Calculated properties

We ran HSE06 on a vacancy on the Ge site near the interface of HfO₂/SiO₂ on Si₀.₇₅Ge₀.₂₅(001) pseudomorphic to Si (site 3.1 Å inside Si₀.₇₅Ge₀.₂₅ from interface 4, where the lower (001) face of Si₀.₇₅Ge₀.₂₅ meets SiO₂, with 2 Ge and 2 Si nearest neighbours) (remark: one site in one model) and found that its M_tot (spin) for charge state -2 is 0.00 Bohr magnetons and its closest Si···Ge approach across the vacancy at charge state -2 is 2.65 Å.
When a vacancy–Y defect pair (V_O–Y_Al) in alpha-Al₂O₃ (charge state +1, total spin 1/2, approximate point group C1) is calculated with HSE06, the net unpaired spin on all aluminum atoms combined is 0.48 electrons, the net unpaired spin on all oxygen atoms combined is 0.28 electrons and the net unpaired spin on all yttrium atoms combined is 0.24 electrons.
When O₃ on EtCp-precovered Ru(101̄5) (1.8 EtCp/nm²) (1.69 nm² of surface per periodic cell) is calculated with rev-vdW-DF2 (remark: includes a transfer of charge that depends on the cell, and is probably overstated; an adsorbed state may be short-lived; only a state on top of the layer, and a chemisorbed one may have been missed; it may split as it lands), the r_max(O–O), adsorbate-internal bonds is 1.35 Å.
When gaseous ZnMe(NEtMe) (name: (ethylmethylamido)(methyl)zinc) is calculated with G0W0@ωB97X-D3(BJ)//ωB97X-D3(BJ) (remark: not checked against measurements), the vertical ionization energy from occupied level 14 (counted from the HOMO, degenerate levels as one) is 16.6 eV, the vertical ionization energy from occupied level 15 (counted from the HOMO, degenerate levels as one) is 19.4 eV, the vertical ionization energy from occupied level 16 (counted from the HOMO, degenerate levels as one) is 21.2 eV, the vertical ionization energy from occupied level 17 (counted from the HOMO, degenerate levels as one) is 21.8 eV, the vertical ionization energy from occupied level 18 (counted from the HOMO, degenerate levels as one) is 23.9 eV and the vertical ionization energy from occupied level 19 (counted from the HOMO, degenerate levels as one) is 27.0 eV.
We ran r2SCAN+rVV10 with HSE06 band edges on W on Ge's site in Ge4SeS3 in P-1 (an ordered alloy, on the 2i site with 3 S neighbours at a mean 2.44 Å) and found that its ZPL energy for hole capture by the -1 charge state is 0.93 eV, its lattice reorganization energy λ (h⁺ capture, initial q = -1) is 0.25 eV, its mean phonon energy ħω for hole capture at q = -1 is 26 meV, its lower limit on the Huang–Rhys factor for hole capture by a center of charge -1 is 9.8, its classical hole capture barrier (q = -1) is 0.46 eV and its emission FWHM at room temperature for hole capture in charge state -1 is 0.28 eV.
When a F–Mg defect pair (Fᵢ–Mg_Si) in 4H-SiC (4H polytype, charge 0, Cs symmetry, local vibrational mode: the 2nd highest of 6, mainly a stretch of C-F) is calculated with r2SCAN (remark: may lie within the host's longitudinal optical band), the mode kinetic energy fraction on the defect F is 0.39, the fraction of the mode's kinetic energy on a C atom 1.45 Å from the defect's F atom is 0.34, the mode kinetic energy fraction on the defect Mg is 0.03 and the angle between the c axis and the displacement of the defect F atom is 4 deg.
When a H–Ti defect pair (Hᵢ–Ti_Mo) in 2H-MoS₂ in P6₃/mmc, No. 194 (2H polytype, at the measured lattice, charge -1, atom: S with 1 H at 1.36 Å, 2 Mo at 2.38 Å and 1 Ti at 2.39 Å, 1.4 Å from the defect) is calculated with HSE06 ΔSCF on r2SCAN geometries (remark: such values missed their lab check, which had only other elements), the binding-energy shift of the S 2p photoemission peak from its position in the defect-free material is 0.97 eV.
We ran r2SCAN+rVV10 on a cluster of 3 Sb atoms on the bare NiAl(110) surface (lowest-energy flat-lying configuration) and found that its shortest Sb-Sb bond length in the cluster is 3.09 Å, its distance to the nearest surface Ni atom is 2.55 Å, its total Bader charge of the cluster is -0.87 e, its total Hirshfeld spin moment of the cluster is 0.0 Bohr magnetons and its cluster–support adhesion energy, E_adh (gas-phase cluster fixed in the adsorbed geometry as reference, positive for binding) is 8.84 eV.
When the aqueous Si(GeH₃)(SiH₃)(OH)-GeH₃ + HF₂⁻ reaction (Si–Ge cleavage, SiGe cluster model) (associative pathway, 3 additional explicit waters, etchant concentration 1 mol/L) is calculated with ωB97M-V/C-PCM//B3LYP-D4 (remark: this method missed its lab check), the G(reactant complex) − G(separated reactants) at 25 °C is 22.3 kJ/mol, the Gibbs free energy of the first transition state (Si-F bond formation and 2 H transfers) relative to the separated reactants at 25 °C is 55.4 kJ/mol, the G_rel of the 1st intermediate (adduct, T = 25 °C, referenced to separated reactants) is 33.4 kJ/mol, the second-intermediate free energy referenced to the free reactants (bond broken, entering group bonded to the centre, 25 °C) is 42.0 kJ/mol and the G_rel of the product complex (25 °C, reference: infinitely separated reactants) is -74.8 kJ/mol.
We ran optB88-vdW//rev-vdW-DF2 on SiH₃CH₃* → SiH₂CH₃* + H* on Cl-precovered, Si-terminated Mo₃Si(110) (8.9 Cl/nm²) (1.35 nm² of surface per periodic cell) (remark: the same calculation in rev-vdW-DF2 missed its lab check on clean surfaces' barriers; the layer rearranges into a higher form than its reference, and a lower one may exist; only an estimate, as no saddle converged) and found that its intrinsic activation energy of the surface step, from the adsorbed reactant is 1.11 eV, its activation barrier for the back reaction starting from separately adsorbed products is 0.41 eV and its E_a,app (from the gas-phase reactant) is 0.85 eV.
We ran DD-PBE0 on HSE06 geometries on a Ga–As defect pair (Ga_As–As_Ga) in cubic GaAs (charge +1, spin 1/2, about Cs symmetry, nucleus: As with 4 Ga at 2.45 to 2.46 Å, 8.0 Å from the atom with the most spin, mean of 2 alike) (remark: probably depends on the cell's size; sensitive to the k-mesh) and found that its atomic spin population (Voronoi partitioning) is 0.023 electrons.
When the etch step (*Ge)2(*GeBr)GeBr + H2O(g) → (*Ge)2GeBr(OH) + *GeHBr (H2O breaking the Ge-Ge dimer bond) on (100) germanium with a 2×1 dimer reconstruction and every dimer atom singly Br-terminated (computational cell spanning 1.28 nm² in the surface plane) is calculated with transition-state theory on RPBE//r2SCAN+rVV10 (remark: r2SCAN+rVV10 missed its lab check on barriers), the log10 of the forward rate per vacant site (s⁻¹) from the gas at a reactant partial pressure of 1 Torr and 25 °C is -33.7, the log10 of the forward rate per vacant site (s⁻¹) from the gas at a reactant partial pressure of 1 Torr and 250 °C is -18.4 and the log10 of the forward rate per vacant site (s⁻¹) from the gas at a reactant partial pressure of 1 Torr and 600 °C is -10.1.
When anatase-structured TiO₂–GeO₂ ordered as a (100) superlattice (repeating sequence of 2 then 2 cation planes, unstressed cell) is calculated with PBEsol (remark: not checked against measurements), the energy relative to 0.5 anatase TiO2 + 0.5 rutile GeO2 is 134.4 meV per formula unit.
When a H–Y defect pair (Hᵢ–Y_Hf) in baddeleyite-type HfO₂ (charge +1, spin 1/2, about C1 symmetry, nucleus: O with 2 Hf at 2.14 to 2.17 Å and 1 Y at 2.39 Å, with the most spin) is calculated with PBEsol on HSE06 geometries, the isotropic hyperfine interaction with the oxygen-17 nucleus is -17.2 MHz, the electron–nuclear dipolar coupling constant T for ¹⁷O (A∥ = A_iso + 2T) is -69.0 MHz, the quadrupolar coupling constant χ of oxygen-17 is -7.81 MHz and the atomic spin population (Voronoi partitioning) is 0.474 electrons.
When the band of the bend of OH bonded to three Mo (the higher in wavenumber of 2 such; one mode per cell) at the reacting site after the step H2O → OH* + H* (H2O dissociates at a bond to H) on uncovered (110) face of molybdenum (cell covering 1.1 square nanometres) is calculated with rev-vdW-DF2 (remark: not checked against measurements; the product may have lower forms), the infrared intensity I_⊥ (per cell, field perpendicular to the surface plane) is 0.1 km/mol.
We ran PBEsol ΔSCF on HSE06 geometries on an O atom (bonded to 3 Al at 1.79 to 1.96 Å; 4.8 Å from the defect's centre; 4.0 Å into the amorphous Al2O3 from the interface at the C face (000-1) of 4H-SiC) at an O vacancy (charge -2; 1.8 Å into the amorphous Al2O3 from the interface at the C face (000-1) of 4H-SiC) in a stack of Al₂O₃/4H-SiC(0001) (remark: atoms' shifts narrowly missed their lab check; one small model of the interface) and found that its oxygen 1s binding energy minus its average over the interior of the amorphous Al₂O₃ lacking the defect is -0.59 eV, its initial-state component of the O 1s binding-energy shift, referenced to the average peak position inside the pristine a-Al₂O₃ is -0.28 eV and its final-state term in ΔE_B(O 1s), taking the interior mean of the defect-free amorphous Al₂O₃ as zero is -0.31 eV.
We ran HISS on a Ti-on-La substitution in A-La₂O₃ (net spin moment: 1 μB for charge 0, 0 μB for charge -1, metastable defect configuration for charge 0) (remark: the spin is unsure; a lower electronic state was found; one vibration describes it poorly; such barriers missed their lab check, and real ones can be far lower) and found that its classical electron capture barrier at charge 0 from the configuration coordinate diagram is 0.25 eV and its E_b (Marcus), electron capture, q = 0 is 0.13 eV.
When CC(O)CCHO(a) → CC(O)CCO(a) + H(a) on the Ir(100) facet is calculated with optB88-vdW//rev-vdW-DF2 (remark: not checked against measurements), the reaction energy with each species adsorbed separately is 0.19 eV.
When Ca on Ga's site with added H near the interface of Al2O3 on GaN(0001) (3.3 Å inside GaN from interface 1, Al₂O₃/GaN on the (0001) Ga face) is calculated with TASK (remark: one site in one model; one charge is only metastable; involves a charge at which the stack's own anions bond to each other; its depth differs with its charge; the same calculation in HSE06 missed its lab check), the Fermi level position above the GaN VBM where the stable charge state changes between +2 and 0 is -0.34 eV.
We ran LAK on r2SCAN geometries on an O atom (bonded to 2 In and 3 Zn; 3.40 Å from the defect) at an O vacancy (charge 0; the missing O was bonded to 1 In and 3 Zn; nearest metals Zn at 1.6 Å, Zn at 1.8 Å, Zn at 1.8 Å, In at 2.6 Å and Zn at 3.1 Å) in a-InZnO (In:Zn = 1:3) (remark: such values missed their lab check; a learned potential made the glass) and found that its ¹⁷O NMR quadrupolar coupling parameter C_Q is -1.77 MHz.
When the reaction ZrCp2Cl2* + AlH3* → ZrCp2Cl* + AlH3Cl* on Al-terminated D023-ZrAl3(110) is calculated with rev-vdW-DF2 (remark: this method puts whole depositions too far uphill), the reaction energy with each species adsorbed separately is -0.20 eV.
We ran PBEsol ΔSCF on r2SCAN geometries on a Ca–Al defect pair (Ca_Zr–Al_Zr) in monoclinic ZrO₂ (charge -3, atom: Ca with 7 O at 2.22 to 2.49 Å, part of the defect) (remark: such values missed their lab check, which had only other elements) and found that its Ca 2p XPS chemical shift vs. Ca on the Zr site (q = -2) is 0.14 eV.
We ran rev-vdW-DF2 on the band of the symmetric N-H stretch of weakly hydrogen-bonded NH2 bonded to Si (2 modes per cell) at the reacting site after the step Ru(dmbd)(CO)3 → Ru(dmbd)(CO)2* + CO (dmbd = 2,3-dimethylbutadiene) on (0001) surface of β-Si₃N₄ bearing 6.0 NH₂ and 6.0 NH per square nanometer (cell covering 1.5 square nanometres) (remark: the product may have lower forms) and found that its mean bond length ⟨r⟩ of the stretching bonds is 1.019 Å.
We ran HISS on a missing Si atom near the interface of SiO₂ with Si(001) (model 3) (4.9 Å into the Si from interface 1, at a site bonded to 4 Si) (remark: one site in one model; a metastable level in HSE06; a nearby site is lower; a lower state of another sort isn't counted; a broken-symmetry spin state; the same calculation in HSE06 missed its lab check) and found that its (0/-2) charge transition level above the Si VBM is 1.08 eV.